Simulation summary

Compound, Case, Method, Remark, Result
a 6-atom Al cluster on bare C54-TiSi2(001), unreacted with the surface, RPBE, "the same calculation in r2SCAN+rVV10 missed its lab check; a larger cell may hold a lower, longer shape; the thin slab distorts; the surface is metastable, as it has a lower form", ΔE(upright or heaped − flat-lying) 0.16 eV
Ni(CO)4* → Ni(CO)3* + CO* on Al/Ni-terminated NiAl(110) with 22.4 Ni/nm² preadsorbed, in-plane cell area 0.94 nm², RPBE//rev-vdW-DF2, the clean surface was searched harder than the layer; the clean surface's value is doubtful, "ΔΔE_TS (covered − clean, each vs. gas phase) -0.41 eV"